DFT results

Formula & Symmetry & Theory & r2SCAN electronic dielectric constant \\
\hline
BaZnB2O5 & C2 & r²SCAN & 2.88 \\
AgZn3GaSe5 & P1, no. 1 & r²SCAN & 6.78 \\
Na2ZnSiS4 & I-4 & r²SCAN & 4.10 \\
Ga2TeSe2 & Cc, no. 9 & r²SCAN & 8.80 \\